We ran r2SCAN+rVV10 on GdI3 in C2/m and found that its Bader partial charge averaged over Gd sites is 1.87 e and its Bader partial charge averaged over I sites is -0.62 e.
We ran r2SCAN meta-GGA on NiPt intermetallic in Pm, monoclinic and found that its Bader partial charge averaged over Ni sites is 0.37 e and its Bader partial charge averaged over Pt sites is -0.37 e.
We ran r2SCAN meta-GGA on MoRh2Cu in Pmmn and found that its Bader partial charge averaged over Mo sites is 0.97 e, its Bader partial charge averaged over Rh sites is -0.49 e and its Bader partial charge averaged over Cu sites is 0.00 e.
We ran r2SCAN+rVV10 on vanadium disulfide in P-6m2, hexagonal and found that its Bader partial charge averaged over V sites is 1.52 e and its Bader partial charge averaged over S sites is -0.76 e.
When the silver mercury indium sulfide AgHg2InS4 in I-42m, tetragonal is calculated with r2SCAN+rVV10, the Bader partial charge averaged over Ag sites is 0.43 e, the Bader partial charge averaged over Hg sites is 0.59 e, the Bader partial charge averaged over In sites is 1.34 e and the Bader partial charge averaged over S sites is -0.74 e.
When Er7C2NI12 in P-1, triclinic is calculated with r2SCAN+rVV10, the Bader partial charge averaged over Er sites is 1.83 e, the Bader partial charge averaged over C sites is -1.50 e, the Bader partial charge averaged over N sites is -1.77 e and the Bader partial charge averaged over I sites is -0.67 e.
When La2Cu2Ga intermetallic in Cmmm, orthorhombic is calculated with r2SCAN meta-GGA, the Bader partial charge averaged over La sites is 1.29 e, the Bader partial charge averaged over Cu sites is -0.74 e and the Bader partial charge averaged over Ga sites is -1.09 e.
When Cd2AsBr in I-42d, tetragonal is calculated with r2SCAN+rVV10, the Bader partial charge averaged over Cd sites is 0.66 e, the Bader partial charge averaged over As sites is -0.72 e and the Bader partial charge averaged over Br sites is -0.61 e.